Task: estimate the HSE06 hybrid DFT result for interstitial H near the orthorhombic HfO2(100)/amorphous SiO2 interface (4.0 Å into the orthorhombic HfO2 from interface 2, bonded to 1 O at charge +1, bonded to 3 Hf at charge -1) (remark: one site in one model; the H stays a proton, with its electrons on the stack's own atoms; this method missed its lab check).
Answer: a_iso (177Hf, atom with the most spin, q = 0) 35.3 MHz